Task: estimate the r²SCAN+rVV10 result for the strontium calcium telluride SrCa2Te3 in Immm.
Answer: electron effective mass 0.37 m0

Task: estimate the r²SCAN result for the Ba-Ag-Zn compound Ba6Ag3Zn in P2_1/m.
Answer: magnetic moment per atom 0.0 μ_B/atom

Task: estimate the r²SCAN+rVV10 result for the silver telluride AgTe2 in P6_3/mmc.
Answer: position of the reflectivity dip 480 nm and reflectivity at the bottom of the spectral dip 21 %

Q: What does r²SCAN give for the Ir-Pd compound Ir5Pd in Cmmm?
A: The real part of the dielectric function at 633 nm is -30 and the imaginary part of the dielectric constant at a wavelength of 633 nm is 38.

Task: estimate the r²SCAN+rVV10 result for (NH4)3Ta2(NH)3Cl7 in Cmcm.
Answer: dE_g/dP 27.1 meV/GPa, calculated hydrostatic deformation potential of the gap (dE_g/dlnV) -0.52 eV, calculated a_V (lowest direct gap) -0.66 eV and modulus of hydrostatic compression 19.3 GPa

Task: estimate the r²SCAN+rVV10 result for Bi2TeSeI2 in Pm.
Answer: in-plane conduction-band effective mass 0.21 m0, electron DOS mass m_de 0.33 m0, electron effective density of states (Nc) at 300 K 4.9e+18 cm^-3, spacing of the two lowest CBs 0.53 eV, m_h* 1.4 m0 and hole effective mass parallel to the layers 1.2 m0

Q: What does r²SCAN give for YNbGe in I4/mmm?
A: The magnetic moment per atom is 0.0 μ_B/atom.

Task: estimate the r²SCAN result for the lanthanum nickel antimonide LaNiSb in P6_3mc.
Answer: average volume per atom 24 Å3/atom

Q: What does r²SCAN+U shifted to the HSE06 gap give for the calcium iron americium oxide CaFeAmO4 in Cmc2_1?
A: The n_a(589 nm) is 2.16, the refractive index along the b axis at 589 nm is 2.28 and the RI at 589 nm (along c) is 2.24.

Task: estimate the r²SCAN+rVV10 result for the gallium antimonide GaSb.
Answer: elastic stiffness C11 88.6 GPa, elastic stiffness C12 39.6 GPa and elastic stiffness C44 44.2 GPa
Measurements on it find a C11 of 88.87 GPa (single crystal, 293 K, ultrasonic), a C12 of 40.4 GPa (cubic, 298 K) and a C44 of 43.22 GPa (cubic).

Q: What does HSE06 give for the cesium sodium vanadium oxide CsNa2VO4 in I-42m?
A: The calculated smallest direct gap is 5.38 eV and the calculated E_g^SOC is 5.14 eV.

Q: What does r²SCAN + SOC give for the potassium thallium bromide KTl3Br6 in P2_1/c?
A: The valence-band spin splitting Δ_v is 0.00 meV, the α (VB spin splitting) is 0.00 eV Å, the spin-splitting energy ΔE (CB) is 0.00 meV and the coefficient α of the linear-in-k spin splitting in the conduction band is 0.00 eV Å.